{"formula": "the intermediate in the aqueous cleavage of the P-O bond of [PH(O)2-OPH(O)2]²⁻ by water", "case": "3 further explicit waters, in pure water, associative path; at this point: adduct", "xc": "ωB97M-V/SMD//B3LYP-D4", "remark": "continuum solvation is poor at so high a charge", "Wiberg index of the scissile P–O bond to the leaving group": 0.44, "q_IAO(central P) [e]": 1.92, "leaving O atom charge (IAO) [e]": -1.02}
{"formula": "N2O-adsorbed hydroxylated α-Al2O3 (0001) surface, 15.3 bridging OH groups/nm²", "case": "molecular adsorption, coverage 0.73 nm⁻²", "xc": "r²SCAN+rVV10", "remark": "not checked against measurements", "E_ads (negative for stable adsorption) [eV]": -0.35}
{"formula": "CaAuBi", "sg": "F-43m", "case": "r2SCAN-relaxed structure", "xc": "r²SCAN + Boltzmann transport with a constant mean free path", "remark": "this method missed its lab check; without dispersion, so weakly bound layers or chains may lie too far apart", "Hall carrier density at 295 K from the absolute value of the average Hall coefficient [×10²² cm⁻³]": 0.0897, "Hall mobility at 295 K divided by the mean free path in nm [cm²/(V s)]": 7.30}
{"formula": "α-quartz GeO2", "sg": "P3121", "case": "Al on Ge's site, in its lowest form at each charge", "xc": "DD-r²SCAN", "remark": "not checked against measurements", "(0/-) acceptor level above the valence band [eV]": 2.76, "pressure derivative of the (0/-1) level position above the valence-band maximum [meV/GPa]": -7, "∂(E_CBM − ε(0/-1))/∂P [meV/GPa]": 55}
{"formula": "gas-phase reaction BH2OH → BHOH + H", "xc": "a collision-limit estimate on r²SCAN-D4//PBE0-D3(BJ) with Lindemann falloff", "remark": "not checked against measurements", "log10 of the upper limit to the rate constant in s⁻¹ at 300 °C in 100 Pa of N2": -24.0}
{"formula": "MoSe2 monolayer on a polar single-layer CuBiP2Se6 substrate", "case": "2×2 on 1×1 unit cells, mismatch taken up by the polar layer, its dipole directed away from MoSe2, which is on the side opposite the Cu atoms", "xc": "r²SCAN+rVV10", "remark": "not checked against measurements", "interlayer binding energy E_b [meV Å⁻²]": 16.17, "perpendicular distance between facing atomic planes of neighbouring layers [Å]": 3.430, "out-of-plane electrostatic potential difference Δφ, vacuum above minus below [V]": -0.314, "electron transfer to MoSe2 from the polar layer [×10¹² cm⁻²]": 1.13}
{"formula": "amorphous In-Ga-Zn-O (In:Ga:Zn = 5:1:6)", "case": "O atom (bonded to 1 In and 3 Zn; 3.33 Å from the defect) at an O vacancy holding one H (charge -1; as H on metal; the missing O was bonded to 1 In, 1 Ga and 1 Zn; nearest metals Ga at 1.6 Å, In at 2.2 Å, Zn at 2.9 Å, In at 3.3 Å and In at 3.5 Å)", "xc": "LAK on r²SCAN geometries", "remark": "such values missed their lab check; a learned potential made the glass; it may ionize in a larger cell; metals trap two of the electrons, and in HSE06 such forms are almost never as stable as charge +1", "electric quadrupole coupling constant C_Q of the O-17 nucleus [MHz]": -1.32}
{"formula": "gas-phase dissociation ZnH(OMe)⁺ → Zn(OMe)⁺ + H", "xc": "ωB97M-V//ωB97X-D3(BJ)", "remark": "not checked against measurements", "D(0 K) [eV]": 2.59}
{"formula": "SrIn", "sg": "Fdd2", "case": "structure optimized with r2SCAN, axes chosen so that b > a > c", "xc": "LAK + Boltzmann transport with a constant mean free path", "remark": "not checked against measurements; its Fermi surface is small, so slight doping could change this greatly", "three-axis-averaged transverse orbital Δρ/ρ(0) at Bℓ = 100 T nm (ℓ the mean free path) [%]": 4.0, "three-axis-averaged transverse orbital Δρ/ρ(0) at Bℓ = 1000 T nm (ℓ the mean free path) [%]": 140, "longitudinal orbital magnetoresistance Δρ/ρ at Bℓ = 100 T nm, averaged over three axes [%]": 1.4, "longitudinal orbital magnetoresistance Δρ/ρ at Bℓ = 1000 T nm, averaged over three axes [%]": 23}
{"formula": "Ru(0001) (clean surface)", "case": "C atom (in C2H6Si; bonded to 3 H and Si, and to Ru of the surface) of the adsorbed product of the step SiMe3* → SiMe2* + Me* (earlier: SiMe3(NMe2) dissociates at its bond to NMe2), adsorption density 0.99 nm⁻²", "xc": "r²SCAN ΔSCF on r²SCAN+rVV10 geometries", "remark": "its lab check passed, but had no case like this; the product may have lower forms", "C 1s core-level binding energy (CLBE, Fermi-level reference, aligned to one measured peak) [eV]": 283.68}
{"formula": "SiMe3(NMe2) adsorbed on a free monolayer of MoS2, with one top S in 16 missing", "case": "molecular adsorption, coverage 0.72 nm⁻²", "xc": "rev-vdW-DF2//r²SCAN+rVV10", "remark": "not checked against measurements", "E_ads (negative for stable adsorption) [eV]": -0.60}
{"formula": "3C-SiC", "sg": "F-43m", "case": "hydrogen–oxygen defect pair (H_i–O_C), ground-state configuration in each charge state", "xc": "DD-r²SCAN", "remark": "the pair may not be bound; not checked against measurements", "V_rel (q = +3, E_F = VBM) [Å^3]": 1.0, "relaxation volume in charge state +3 with the Fermi level at the conduction band minimum [Å^3]": 0.1, "lowest (most negative or least positive) strain derivative of the formation energy among defect orientations, (001) biaxial tension, charge state +3, Fermi level at the valence band maximum [meV/%]": -44, "maximum dE_f/dε over defect orientations for biaxial tensile strain in the (001) plane, q = +3, E_F at the VBM [meV/%]": -9, "strain derivative of the defect formation energy for uniaxial stress along [110] (tensile strain positive), charge state +3, E_F at the VBM, minimum over defect orientations [meV/%]": -47, "strain coefficient of the formation energy (tension positive) for uniaxial loading along [110] with free lateral relaxation, most positive over orientations, charge +3, Fermi level at E_V [meV/%]": 16}
{"formula": "the gas-phase dissociative electron attachment e⁻ + CrOF4 → CrF4⁻ + O", "xc": "PBE0-D3(BJ)//ωB97X-D3(BJ)", "remark": "not checked against measurements", "0 K thermochemical threshold energy [eV]": -1.92}
{"formula": "wurtzite ZnO", "case": "nitrogen interstitial, charge 0, Cs symmetry, local vibrational mode: the 3rd highest of 3, in a phonon gap", "xc": "DFT-r2SCAN", "remark": "its lab check passed, but had no case like this", "harmonic vibrational frequency [cm-1]": 334, "harmonic vibrational frequency with the defect's ¹⁴N replaced by ¹⁵N [cm-1]": 331, "harmonic vibrational frequency with ¹⁸O substituted for ¹⁶O at an O site 1.37 Å from the defect N atom [cm-1]": 327}
{"formula": "gaseous InCl2(NC4H8)", "case": "name: dichloro(pyrrolidino)indium", "xc": "ωB97M-V without VV10//ωB97X-D3(BJ)", "dipole moment μ [D]": 3.12}
{"formula": "acac detachment on Al/Co-terminated CoAl(110) (Al(CH3CH(CH2)CH3)(acac) → Al(CH3CH(CH2)CH3) + acac, all species adsorbed)", "case": "acac: acetylacetonate", "xc": "harmonic transition-state theory on optB88-vdW//rev-vdW-DF2", "remark": "the same calculation in rev-vdW-DF2 missed its lab check on barriers; the program warned about an electronic state; the saddle has no imaginary mode on a rigid slab; DFT didn't follow the whole path", "base-10 logarithm of the forward reaction rate constant in s⁻¹ at 200 °C": 3.9, "base-10 logarithm of the forward reaction rate constant in s⁻¹ at 300 °C": 5.6, "base-10 logarithm of the forward reaction rate constant in s⁻¹ at 400 °C": 6.8}
{"formula": "gas-phase reaction RhCl(PF3)2 → Rh(PF3)2 + Cl", "xc": "a collision-limit estimate on CCSD(T)//PBE0-D3(BJ)", "remark": "not checked against measurements", "log₁₀ of the upper-bound high-pressure-limit rate coefficient in s⁻¹ at 200 °C": -23.0, "log₁₀ of the upper-bound high-pressure-limit rate coefficient in s⁻¹ at 300 °C": -16.0, "log₁₀ of the upper-bound high-pressure-limit rate coefficient in s⁻¹ at 400 °C": -11.0}
{"formula": "melt-quenched amorphous InGaZnO4 (quench rate 270 K/ps)", "case": "O atom (bonded to 3 In and 1 Ga; 3.36 Å from the defect) at an O vacancy (charge 0; the missing O was bonded to 2 In and 1 Ga; nearest metals Ga at 1.7 Å, In at 2.0 Å, In at 2.5 Å, Zn at 2.9 Å and In at 3.0 Å)", "xc": "DFT-r2SCAN", "remark": "such values missed their lab check; a learned potential made the glass", "electric quadrupole coupling constant C_Q of the O-17 nucleus [MHz]": 1.98, "quadrupolar asymmetry parameter η_Q": 0.72}
{"formula": "oxygen vacancy near the a-HfO2/a-InGa3Zn2O8 interface", "case": "within a-HfO2, 1.0 Å beyond interface 1, first shell of 3 Hf", "xc": "TASK", "remark": "one site in one model; shallow levels aren't counted; includes a wider rearrangement of the stack; a lower structure may be missing", "Fermi-level-independent charge state in the band gap of amorphous InGa3Zn2O8 [e]": 2}
{"formula": "gaseous InBr3", "case": "name: indium tribromide", "xc": "binary-encounter-Bethe (BEB) theory on Hartree-Fock orbitals with an ωB97M-V threshold", "remark": "not checked against measurements", "total ionisation cross section σ_ion for 12 eV electrons [Å²]": 0.544, "total ionisation cross section σ_ion for 15 eV electrons [Å²]": 3.13, "total ionisation cross section σ_ion for 20 eV electrons [Å²]": 7.14, "total ionisation cross section σ_ion for 30 eV electrons [Å²]": 11.6, "total ionisation cross section σ_ion for 50 eV electrons [Å²]": 14.8, "total ionisation cross section σ_ion for 70 eV electrons [Å²]": 15.2}
{"formula": "wurtzite GaN", "case": "V_Ga-mediated Be_Ga diffusion, path: the lowest for long-range travel within one plane, charge -4", "xc": "DFT-r2SCAN", "remark": "the pair may not be bound; a rival form or path lies close; not checked against measurements", "E_m(ΔV/V_0 = -1.5%, hydrostatic strain) [eV]": 2.056, "E_m(ΔV/V_0 = +1.5%, hydrostatic strain) [eV]": 1.837, "migration barrier E_m (ε_biaxial = -2%, (001) plane) [eV]": 2.276, "migration barrier E_m (ε_biaxial = +2%, (001) plane) [eV]": 1.599, "lowest migration barrier over all orientations with uniaxial stress along [100] giving -1% strain [eV]": 1.997, "lowest migration barrier over all orientations with uniaxial stress along [100] giving +1% strain [eV]": 1.870}
{"formula": "a-GaZnO (Ga:Zn = 1:5)", "case": "Zn atom (neighbours O at 1.91, 1.92 and 1.97 Å; nearest metal Ga at 2.76 Å; 1.77 Å from the defect) at an O vacancy (charge +1; the missing O was bonded to 2 Ga and 1 Zn; nearest metals Ga at 1.6 Å, Zn at 1.8 Å, Ga at 2.1 Å, Zn at 3.4 Å and Zn at 3.4 Å)", "xc": "HSE06 on r²SCAN geometries", "remark": "not checked against measurements; a learned potential made the glass; the isotropic part lacks core polarization; this form is never the stable one in HSE06", "isotropic ⁶⁷Zn hyperfine coupling constant [MHz]": 61.6, "principal ⁶⁷Zn hyperfine coupling constant of smallest magnitude [MHz]": 48.4, "principal ⁶⁷Zn hyperfine coupling constant of intermediate magnitude [MHz]": 54.8, "largest-magnitude ⁶⁷Zn A-tensor principal component [MHz]": 81.5}
{"formula": "O vacancy near the interface of HfO2 on SiO2 on Si(001)", "case": "0.5 Å into the amorphous SiO2 from interface 2, the first interface of SiO2 with HfO2, at a site bonded to 2 Hf + 1 Si", "xc": "TASK", "remark": "one site in one model; one charge is only metastable; the defect moves or rebonds away from this site; a nearby site is lower; a lower state of another sort isn't counted; the same calculation in HSE06 missed its lab check", "E_t − E_v (+2/+1), Si [eV]": 1.84}
{"formula": "gas-phase dissociative ionization e⁻ + Ti(C5Me5)(OMe)3 → Ti(OMe)3 + C5Me5⁺ + 2 e⁻", "xc": "r²SCAN-D4//ωB97X-D3(BJ)", "remark": "not checked against measurements", "0 K thermochemical threshold energy [eV]": 9.57}
{"formula": "monoclinic HfO2", "case": "palladium on the hafnium site, net magnetization 1 μB (q = -3), 0 μB (q = -4)", "xc": "DFT-HSE06", "remark": "it has rearranged away from the named sites", "(3-/4-) transition level above the valence band [eV]": 4.81, "(3-/4-) transition level below the conduction band [eV]": 0.91}
{"formula": "the reaction IrCp(CO)2(g) + 11/8 O2(g) → Ir(s) + 3/4 CpH(g) + 5/4 CO2(g) + 2 CO(g) + 1/4 H2O(g)", "xc": "r²SCAN+rVV10//rev-vdW-DF2", "remark": "this method missed its lab check, putting depositions too far uphill", "E_elec(products) − E_elec(reactants) [eV]": -4.33, "free energy of reaction, ΔG_r, at 200 °C and a partial pressure of 1 bar for each gas [eV]": -5.66, "free energy of reaction, ΔG_r, at 300 °C and a partial pressure of 1 bar for each gas [eV]": -5.92, "free energy of reaction, ΔG_r, at 400 °C and a partial pressure of 1 bar for each gas [eV]": -6.17}
{"formula": "methyl-terminated amorphous SiO2 with residual OH (2.8 Si-CH3 and 1.4 OH per nm²), a model of SiOCH", "case": "reaction O-[C4H12NSi]* + Ru(EtCp)2 → O-Ru(EtCp)* + [C4H12NSi]EtCp (Ru(EtCp)2 = bis(ethylcyclopentadienyl)ruthenium) at a full inhibitor layer of bis(dimethylamino)dimethylsilane (bound by SiMe2(NMe2)2 + H* → SiC4H12N* + C2H7N; 0.7 per nm²), in-plane cell area 1.45 nm²", "xc": "ωB97M-V//r²SCAN+rVV10", "remark": "not checked against measurements; a higher saddle may lie on the way; from a constrained structure, not a true saddle; one patch of a glass that a learned potential made; the slab may have a lower form", "ΔE‡ relative to the separated reactants [eV]": 3.20, "barrier height measured from the adsorbed state [eV]": 4.08}
{"formula": "third transition state in the aqueous cleavage of the Si-O bond of SiF3-OB(OH)2 (a cluster model of borosilicate glass) by HF", "case": "3 further explicit waters, etchant at 1 mol/L, associative path; at this point: H transfer", "xc": "B3LYP-D4/C-PCM", "Si–O distance to the leaving group [Å]": 1.827, "imaginary frequency magnitude [cm-1]": 545}
{"formula": "Ge–O bond cleavage in Ge(OH)2F-OGe(OH)3 (a cluster model of GeO2) by HF2⁻ in aqueous solution", "case": "1 M etchant, 3 more waters treated explicitly, associative channel", "xc": "PBE0-D3(BJ)/SMD//B3LYP-D4", "remark": "this method missed its lab check", "ΔG_RC relative to isolated reactants (T = 25 °C) [kJ mol⁻¹]": 1.7, "activation free energy ΔG‡ from the isolated reactants to TS1 at 25 °C (H transfer with formation of the Ge-F bond) [kJ mol⁻¹]": 11.4, "ΔG for forming the first intermediate, an adduct, from the separate reactants at 25 °C [kJ mol⁻¹]": -21.7, "G_rel of the second TS (H transfer and Ge–F bond formation, 25 °C, zero at the isolated reactants) [kJ mol⁻¹]": 17.4, "second-intermediate free energy referenced to the free reactants (adduct, 25 °C) [kJ mol⁻¹]": -1.6, "ΔG(INT3, adduct) vs. separated reactants at 25 °C [kJ mol⁻¹]": -2.9}
{"formula": "free-standing 1T-ZrSe2 monolayer with one Zr atom replaced by vanadium", "xc": "r²SCAN+rVV10", "remark": "a shallow level, mostly set by the cell's size; depends on the cell's size; such values missed their lab check", "(0/-) acceptor level above the valence band [eV]": 0.20, "(0/-) acceptor level below the conduction band [eV]": 0.64, "(0/-1) transition level referenced to vacuum [eV]": -5.79}
{"formula": "W(110) (clean surface)", "case": "Ru atom (bonded to 6 C, and to 3 W of the surface) of intact adsorbed RuCp2, adsorption density 0.88 nm⁻²", "xc": "r²SCAN ΔSCF on r²SCAN+rVV10 geometries", "remark": "not checked against measurements; partly dissociated, with a bond stretched by over 18%; less sure for a transition metal in a compound", "core-level Ru 3d5/2 binding-energy shift (relative to Ru bonded to 10 C in gaseous RuCp2, after adding the adsorbate-free surface's work function) [eV]": -0.86, "initial-state part of the Ru 3d5/2 shift (relative to Ru bonded to 10 C in gaseous RuCp2, after adding the adsorbate-free surface's work function) [eV]": 2.10, "final-state (screening) part of the Ru 3d5/2 shift (relative to Ru bonded to 10 C in gaseous RuCp2, after adding the adsorbate-free surface's work function) [eV]": -2.96}
{"formula": "the aqueous equilibrium [Ga(H2O)6]³⁺ + NO3⁻ ⇌ [Ga(NO3)(H2O)5]²⁺ + H2O", "case": "ligand, in any protonation state: nitrate", "xc": "PBE0-D3(BJ)/SMD//B3LYP-D4 with no outer waters", "remark": "the same calculation in ωB97M-V/SMD missed its lab check; the method's mean absolute error on like measurements is 8.8 log units", "log₁₀ K_bind (25 °C)": 2.6}